Calculated properties

CsGdSiS₄ (P2₁2₁2₁, orthorhombic) by r²SCAN+rVV10 → 3p orbital population per S atom (occupied states) 4.8, DOS-weighted average of E − E_VBM over occupied S 3p states -1.75 eV
CaI₂·4H₂O (P2₁/c, monoclinic) by r²SCAN+rVV10 → 2p orbital population per O atom (occupied states) 5.1, DOS-weighted average of E − E_VBM over occupied O 2p states -4.79 eV, 1s orbital population per H atom (occupied states) 0.4, DOS-weighted average of E − E_VBM over occupied H 1s states -7.55 eV, 5p orbital population per I atom (occupied states) 5.6, DOS-weighted average of E − E_VBM over occupied I 5p states -0.67 eV
C12H12N2O2S2 (P-1) by r²SCAN+rVV10 → 2p orbital population per C atom (occupied states) 2.7, DOS-weighted average of E − E_VBM over occupied C 2p states -5.35 eV, 1s orbital population per H atom (occupied states) 0.7, DOS-weighted average of E − E_VBM over occupied H 1s states -5.79 eV, 2p orbital population per O atom (occupied states) 4.5, DOS-weighted average of E − E_VBM over occupied O 2p states -3.88 eV
Ba₃Sn₂Bi₃ (C2/m, monoclinic) by r²SCAN+rVV10 → 6s orbital population per Bi atom (occupied states) 1.9, barycentre of the filled part of the Bi 6s band referenced to the Fermi energy -10.59 eV, 6p orbital population per Bi atom (occupied states) 4.0, barycentre of the filled part of the Bi 6p band referenced to the Fermi energy -1.99 eV
SrAgAuSn₂ (I-4m2, tetragonal) by r²SCAN → 5p orbital population per Sn atom (occupied states) 3.3, barycentre of the filled part of the Sn 5p band referenced to the Fermi energy -2.74 eV
C₄H₁₄ClErO₉ (C2/c, monoclinic) by r²SCAN+rVV10 → 2p orbital population per O atom (occupied states) 4.9, DOS-weighted average of E − E_VBM over occupied O 2p states -3.11 eV, 3p orbital population per Cl atom (occupied states) 5.6, DOS-weighted average of E − E_VBM over occupied Cl 3p states -0.37 eV
layered double perovskite Cs₄CdSb₂Cl₁₂ by r²SCAN+rVV10 → 5p orbital population per Cs atom (occupied states) 6.0, DOS-weighted average of E − E_VBM over occupied Cs 5p states -7.19 eV, 4d orbital population per Cd atom (occupied states) 10, DOS-weighted average of E − E_VBM over occupied Cd 4d states -7.58 eV, 5s orbital population per Sb atom (occupied states) 1.9, DOS-weighted average of E − E_VBM over occupied Sb 5s states -7.30 eV
Yb₃PbO (Pm-3m, cubic) by r²SCAN → 6p orbital population per Pb atom (occupied states) 2.9, barycentre of the filled part of the Pb 6p band referenced to the Fermi energy -2.35 eV, 2p orbital population per O atom (occupied states) 4.9, barycentre of the filled part of the O 2p band referenced to the Fermi energy -5.92 eV
NbO₂F (Ima2, orthorhombic) by r²SCAN → 4d orbital population per Nb atom (occupied states) 2.4, DOS-weighted average of E − E_VBM over occupied Nb 4d states -3.52 eV, 2p orbital population per O atom (occupied states) 4.8, DOS-weighted average of E − E_VBM over occupied O 2p states -2.01 eV, 2p orbital population per F atom (occupied states) 5.6, DOS-weighted average of E − E_VBM over occupied F 2p states -3.58 eV
Y₄Mn₇Ge₆ (Im-3m, cubic) by r²SCAN → 4d orbital population per Y atom (occupied states) 2.4, barycentre of the filled part of the Y 4d band referenced to the Fermi energy -2.69 eV, 3d orbital population per Mn atom (occupied states) 5.5, barycentre of the filled part of the Mn 3d band referenced to the Fermi energy -3.46 eV, 4s orbital population per Ge atom (occupied states) 1.5, barycentre of the filled part of the Ge 4s band referenced to the Fermi energy -9.05 eV
TiNiIrPt (Pmmm, orthorhombic) by r²SCAN → 5d orbital population per Pt atom (occupied states) 8.9, barycentre of the filled part of the Pt 5d band referenced to the Fermi energy -4.25 eV
Sn₂O(C₄O₄)·H₂O (C2/m, monoclinic) by r²SCAN+rVV10 → 5s orbital population per Sn atom (occupied states) 1.7, DOS-weighted average of E − E_VBM over occupied Sn 5s states -4.19 eV, 5p orbital population per Sn atom (occupied states) 1.1, DOS-weighted average of E − E_VBM over occupied Sn 5p states -3.70 eV, 1s orbital population per H atom (occupied states) 0.4, DOS-weighted average of E − E_VBM over occupied H 1s states -9.05 eV
Y2Sc2Rh (C2/c) by r²SCAN → 4d orbital population per Y atom (occupied states) 2.1, barycentre of the filled part of the Y 4d band referenced to the Fermi energy -1.23 eV, 3d orbital population per Sc atom (occupied states) 1.7, barycentre of the filled part of the Sc 3d band referenced to the Fermi energy -1.51 eV, 4d orbital population per Rh atom (occupied states) 8.4, barycentre of the filled part of the Rh 4d band referenced to the Fermi energy -3.03 eV
Sc₂CoIr₅B₂ (P4/mbm, tetragonal) by r²SCAN → 3d orbital population per Sc atom (occupied states) 1.8, barycentre of the filled part of the Sc 3d band referenced to the Fermi energy -3.16 eV, 3d orbital population per Co atom (occupied states) 7.5, barycentre of the filled part of the Co 3d band referenced to the Fermi energy -3.13 eV, 5d orbital population per Ir atom (occupied states) 7.9, barycentre of the filled part of the Ir 5d band referenced to the Fermi energy -3.66 eV
Na₃NbO₄ (P2/c, monoclinic) by r²SCAN → 4d orbital population per Nb atom (occupied states) 2.6, DOS-weighted average of E − E_VBM over occupied Nb 4d states -2.99 eV, 2p orbital population per O atom (occupied states) 5.1, DOS-weighted average of E − E_VBM over occupied O 2p states -1.49 eV
La3InAl2 (P-3m1) by r²SCAN → 5d orbital population per La atom (occupied states) 2.2, barycentre of the filled part of the La 5d band referenced to the Fermi energy -1.83 eV, 4f orbital population per La atom (occupied states) 0.1, barycentre of the filled part of the La 4f band referenced to the Fermi energy -1.01 eV, 5s orbital population per In atom (occupied states) 1.2, barycentre of the filled part of the In 5s band referenced to the Fermi energy -5.43 eV
La₄PSe₃ (Cmmm, orthorhombic) by r²SCAN+rVV10 → 5d orbital population per La atom (occupied states) 2.1, 4f orbital population per La atom (occupied states) 0.2, barycentre of the filled part of the La 4f band referenced to the Fermi energy -2.41 eV, 3p orbital population per P atom (occupied states) 3.7, barycentre of the filled part of the P 3p band referenced to the Fermi energy -2.80 eV, 4p orbital population per Se atom (occupied states) 4.5
La₅B₄N₉ (Pbcm, orthorhombic) by r²SCAN → 2p orbital population per N atom (occupied states) 4.0, DOS-weighted average of E − E_VBM over occupied N 2p states -2.72 eV
Ag(AsF₆)F (Imma, orthorhombic) by r²SCAN → 2p orbital population per F atom (occupied states) 5.5, DOS-weighted average of E − E_VBM over occupied F 2p states -2.97 eV
Ba₂PtAg₂ (C2/m, monoclinic) by r²SCAN → 5p orbital population per Ba atom (occupied states) 6.0, barycentre of the filled part of the Ba 5p band referenced to the Fermi energy -14.05 eV, 5d orbital population per Pt atom (occupied states) 9.5, barycentre of the filled part of the Pt 5d band referenced to the Fermi energy -2.43 eV, 4d orbital population per Ag atom (occupied states) 9.9, barycentre of the filled part of the Ag 4d band referenced to the Fermi energy -4.91 eV
LaCo₃Ge₂ (P6₃/mmc, hexagonal) by r²SCAN → 5d orbital population per La atom (occupied states) 2.3, barycentre of the filled part of the La 5d band referenced to the Fermi energy -2.54 eV, 4f orbital population per La atom (occupied states) 0.2, barycentre of the filled part of the La 4f band referenced to the Fermi energy -1.72 eV, 3d orbital population per Co atom (occupied states) 7.8, barycentre of the filled part of the Co 3d band referenced to the Fermi energy -2.68 eV
K₂AgVSe₄ (Fddd, orthorhombic) by r²SCAN+rVV10 → 3p orbital population per K atom (occupied states) 6.0, DOS-weighted average of E − E_VBM over occupied K 3p states -13.61 eV, 4d orbital population per Ag atom (occupied states) 9.7, DOS-weighted average of E − E_VBM over occupied Ag 4d states -3.92 eV, 3d orbital population per V atom (occupied states) 3.8, DOS-weighted average of E − E_VBM over occupied V 3d states -2.31 eV
BaZn₃Sb₃ (P6₃/m, hexagonal) by r²SCAN+rVV10 → 5p orbital population per Sb atom (occupied states) 4.4, barycentre of the filled part of the Sb 5p band referenced to the Fermi energy -2.17 eV
Tl₂CuF₄ (I4/mmm, tetragonal) by r²SCAN+U → 6s orbital population per Tl atom (occupied states) 1.8, DOS-weighted average of E − E_VBM over occupied Tl 6s states -2.73 eV, 6p orbital population per Tl atom (occupied states) 0.5, DOS-weighted average of E − E_VBM over occupied Tl 6p states -3.57 eV, 3d orbital population per Cu atom (occupied states) 9.1, DOS-weighted average of E − E_VBM over occupied Cu 3d states -3.39 eV
FrPbSb (C2/m, monoclinic) by r²SCAN+rVV10 → 6s orbital population per Pb atom (occupied states) 1.8, barycentre of the filled part of the Pb 6s band referenced to the Fermi energy -8.52 eV, 6p orbital population per Pb atom (occupied states) 2.3, 5s orbital population per Sb atom (occupied states) 1.7, barycentre of the filled part of the Sb 5s band referenced to the Fermi energy -8.74 eV, 5p orbital population per Sb atom (occupied states) 3.8
RhGe₁₃Si₁₇P (P1, triclinic) by r²SCAN → 3p orbital population per Si atom (occupied states) 2.7, barycentre of the filled part of the Si 3p band referenced to the Fermi energy -4.22 eV, 3p orbital population per P atom (occupied states) 3.6, barycentre of the filled part of the P 3p band referenced to the Fermi energy -4.56 eV
Na₃Cr₄F₁₂ (R-3, rhombohedral) by r²SCAN+U → 3d orbital population per Cr atom (occupied states) 4.2, DOS-weighted average of E − E_VBM over occupied Cr 3d states -2.69 eV, 2p orbital population per F atom (occupied states) 5.7, DOS-weighted average of E − E_VBM over occupied F 2p states -6.54 eV
C₁₄H₃₈N₄NiO₁₀ (P-1, triclinic) by r²SCAN+rVV10 → 2p orbital population per N atom (occupied states) 3.7, DOS-weighted average of E − E_VBM over occupied N 2p states -6.16 eV, 1s orbital population per H atom (occupied states) 0.6, DOS-weighted average of E − E_VBM over occupied H 1s states -7.08 eV, 3d orbital population per Ni atom (occupied states) 8.3, DOS-weighted average of E − E_VBM over occupied Ni 3d states -2.06 eV
C15H17NO2S (P-1) by r²SCAN+rVV10 → 2p orbital population per C atom (occupied states) 2.9, DOS-weighted average of E − E_VBM over occupied C 2p states -4.48 eV, 1s orbital population per H atom (occupied states) 0.7, DOS-weighted average of E − E_VBM over occupied H 1s states -5.29 eV, 2p orbital population per O atom (occupied states) 4.8, DOS-weighted average of E − E_VBM over occupied O 2p states -3.75 eV
V₂IrPt₅ (Amm2, orthorhombic) by r²SCAN → 3d orbital population per V atom (occupied states) 3.8, barycentre of the filled part of the V 3d band referenced to the Fermi energy -2.48 eV, 5d orbital population per Ir atom (occupied states) 7.9, barycentre of the filled part of the Ir 5d band referenced to the Fermi energy -3.42 eV, 5d orbital population per Pt atom (occupied states) 8.9, barycentre of the filled part of the Pt 5d band referenced to the Fermi energy -4.06 eV
La2AgIn3 (Cm) by r²SCAN → 5d orbital population per La atom (occupied states) 2.1, barycentre of the filled part of the La 5d band referenced to the Fermi energy -1.89 eV, 4f orbital population per La atom (occupied states) 0.1, barycentre of the filled part of the La 4f band referenced to the Fermi energy -1.30 eV, 4d orbital population per Ag atom (occupied states) 9.7, barycentre of the filled part of the Ag 4d band referenced to the Fermi energy -4.94 eV
Mg₃₀ZnTiO₃₂ (P4/mmm, tetragonal) by r²SCAN+U → 3d orbital population per Zn atom (occupied states) 9.9, DOS-weighted average of E − E_VBM over occupied Zn 3d states -7.95 eV, 3d orbital population per Ti atom (occupied states) 2.6, DOS-weighted average of E − E_VBM over occupied Ti 3d states -1.81 eV, 2p orbital population per O atom (occupied states) 5.5, DOS-weighted average of E − E_VBM over occupied O 2p states -5.81 eV